{"formula": "cubic Y2CuAl", "sg": "Fm-3m, cubic", "xc": "r2SCAN", "D_calc [g/cc]": 4.918, "average nearest-neighbor distance [Å]": 3.087, "unit cell dimension a [Å]": 7.130, "mean distance between the aluminum site and the 8 closest atoms [Å]": 3.087}
{"formula": "orthorhombic Ga2S3", "sg": "Pbcn, orthorhombic", "xc": "PBEsol", "D_calc [g/cc]": 4.485, "average nearest-neighbor distance [Å]": 2.390, "unit cell dimension a [Å]": 9.007, "unit cell dimension b [Å]": 6.130, "c-axis lattice parameter [Å]": 6.321, "mean distance between the sulfur site and the 4 closest atoms [Å]": 2.465, "experimental value": "Ga2S3 (β): density 3.63 g/cm³ (300 K)"}
{"formula": "PbHgSn2Se4", "sg": "C2/m", "xc": "PBEsol", "D_calc [g/cc]": 7.690, "average nearest-neighbor distance [Å]": 2.898, "unit cell dimension a [Å]": 13.78, "unit cell dimension b [Å]": 4.180, "c-axis lattice parameter [Å]": 7.285, "lattice angle β of the conventional cell [deg]": 98.46}
{"formula": "monoclinic As2S3", "sg": "C2/m, monoclinic", "xc": "r²SCAN+D3(BJ)", "D_calc [g/cc]": 3.779, "average nearest-neighbor distance [Å]": 2.313, "unit cell dimension a [Å]": 13.34, "unit cell dimension b [Å]": 3.551, "c-axis lattice parameter [Å]": 9.170, "lattice angle β of the conventional cell [deg]": 95.62, "experimental value": "As2S3 (phase not stated): density 3.5 g/cm³"}
{"formula": "AlB2-type TiB2", "xc": "r2SCAN", "D_calc [g/cc]": 4.519, "average nearest-neighbor distance [Å]": 1.956, "unit cell dimension a [Å]": 3.025, "c-axis lattice parameter [Å]": 3.222, "mean Ti–neighbor distance (12 nearest neighbors) [Å]": 2.376, "experimental value": "density 4.5 g/cm³ (hexagonal, hP3), a = 3.03, c = 3.21 Å (AlB2 type)"}
{"formula": "tetragonal LiInS2", "sg": "I4/mcm, tetragonal", "xc": "r2SCAN", "D_calc [g/cc]": 3.703, "average nearest-neighbor distance [Å]": 2.634, "unit cell dimension a [Å]": 7.153, "c-axis lattice parameter [Å]": 6.517, "mean distance between the lithium site and the 10 closest atoms [Å]": 3.114, "experimental value": "LiInS2 (Pna21): density 3.44 g/cm³ (single crystal, annealed, rose-coloured)"}
{"formula": "cubic Fe4AlGe3", "sg": "Im-3m, cubic", "xc": "PBEsol", "D_calc [g/cc]": 8.528, "average nearest-neighbor distance [Å]": 2.456, "unit cell dimension a [Å]": 5.671, "mean Al–neighbor distance (8 nearest neighbors) [Å]": 2.456, "mean Ge–neighbor distance (8 nearest neighbors) [Å]": 2.456}
{"formula": "monoclinic ordered Lu2Se2.5S0.5", "sg": "Pm, monoclinic", "xc": "HSE06", "D_calc [g/cc]": 6.810, "average nearest-neighbor distance [Å]": 2.716, "unit cell dimension a [Å]": 6.959, "unit cell dimension b [Å]": 4.029, "c-axis lattice parameter [Å]": 10.03, "lattice angle β of the conventional cell [deg]": 102.3}
{"formula": "cubic La2Rh6BC", "sg": "Fm-3m, cubic", "xc": "PBEsol", "D_calc [g/cc]": 10.22, "average nearest-neighbor distance [Å]": 2.261, "unit cell dimension a [Å]": 8.420, "mean distance between the lanthanum site and the 12 closest atoms [Å]": 2.977}
{"formula": "PdCuZn2", "sg": "P4/mmm", "xc": "r2SCAN", "D_calc [g/cc]": 9.438, "average nearest-neighbor distance [Å]": 2.561, "unit cell dimension a [Å]": 2.996, "c-axis lattice parameter [Å]": 5.895, "mean distance between the palladium site and the 14 closest atoms [Å]": 2.775}
{"formula": "rhombohedral PtAu", "sg": "R-3m, rhombohedral", "xc": "r2SCAN", "D_calc [g/cc]": 19.97, "average nearest-neighbor distance [Å]": 2.828, "unit cell dimension a [Å]": 2.828, "c-axis lattice parameter [Å]": 14.12, "mean distance between the gold site and the 12 closest atoms [Å]": 2.846}
{"formula": "tetragonal BeCdSn2Bi4", "sg": "I-4, tetragonal", "xc": "r2SCAN", "D_calc [g/cc]": 7.204, "average nearest-neighbor distance [Å]": 2.691, "unit cell dimension a [Å]": 6.474, "c-axis lattice parameter [Å]": 13.14, "mean radius of the first coordination shell around the bismuth site [Å]": 2.556}
{"formula": "tetragonal Ag2Si", "sg": "P4/nmm, tetragonal", "xc": "r2SCAN", "D_calc [g/cc]": 7.780, "average nearest-neighbor distance [Å]": 2.575, "unit cell dimension a [Å]": 3.999, "c-axis lattice parameter [Å]": 6.507, "mean radius of the first coordination shell around the silver site [Å]": 2.805}
{"formula": "Hf4S5Se3", "sg": "Pm", "xc": "rVV10", "D_calc [g/cc]": 6.412, "average nearest-neighbor distance [Å]": 2.597, "unit cell dimension a [Å]": 6.429, "unit cell dimension b [Å]": 3.716, "c-axis lattice parameter [Å]": 12.05, "lattice angle β of the conventional cell [deg]": 90.39}
{"formula": "trigonal Sb2AlP2As", "sg": "P-3m1, trigonal", "xc": "PBEsol", "D_calc [g/cc]": 5.530, "average nearest-neighbor distance [Å]": 2.694, "unit cell dimension a [Å]": 3.852, "c-axis lattice parameter [Å]": 9.521, "mean distance between the antimony site and the 6 closest atoms [Å]": 2.813}
{"formula": "orthorhombic ordered LiSn0.5Ge0.5SeS", "sg": "Fmm2, orthorhombic", "xc": "HSE06", "D_calc [g/cc]": 3.872, "average nearest-neighbor distance [Å]": 2.393, "unit cell dimension a [Å]": 9.481, "unit cell dimension b [Å]": 9.616, "c-axis lattice parameter [Å]": 8.040, "mean distance between the tin site and the 8 closest atoms [Å]": 3.226}
{"formula": "tetragonal Ba2Hg", "sg": "I4/mmm, tetragonal", "xc": "r2SCAN", "D_calc [g/cc]": 5.754, "average nearest-neighbor distance [Å]": 3.566, "unit cell dimension a [Å]": 4.222, "c-axis lattice parameter [Å]": 15.38, "mean distance between the mercury site and the 8 closest atoms [Å]": 3.566, "experimental value": "a = 4.2, c = 15.19 Å (Ba2Cd type)"}
{"formula": "NaMoAl2F6", "sg": "Fm-3m", "xc": "HSE06", "D_calc [g/cc]": 3.035, "average nearest-neighbor distance [Å]": 2.260, "unit cell dimension a [Å]": 8.563, "mean distance between the aluminum site and the 12 closest atoms [Å]": 3.029}
{"formula": "rhombohedral ordered Hg0.25Cd0.75S0.75Se0.25", "sg": "R3m, rhombohedral", "xc": "HSE06", "D_calc [g/cc]": 5.596, "average nearest-neighbor distance [Å]": 2.562, "unit cell dimension a [Å]": 4.214, "c-axis lattice parameter [Å]": 41.27, "mean distance between the cadmium site and the 4 closest atoms [Å]": 2.576}
{"formula": "cubic Zr2MoAu", "sg": "Fm-3m, cubic", "case": "biaxial ε_∥ = +2%, (001) plane", "xc": "r2SCAN", "D_calc [g/cc]": 10.18, "average nearest-neighbor distance [Å]": 2.932, "distance from gold to the closest atom in its first coordination shell [Å]": 2.932, "longest Au–X distance (X = first-shell neighbor) [Å]": 2.932, "ε_zz (z normal to the (001) plane) [%]": -2.256}
{"formula": "K2CaCdBi2", "sg": "P-4m2", "xc": "r2SCAN", "D_calc [g/cc]": 4.920, "average nearest-neighbor distance [Å]": 3.322, "unit cell dimension a [Å]": 5.060, "c-axis lattice parameter [Å]": 8.550, "mean distance between the bismuth site and the 4 closest atoms [Å]": 3.133}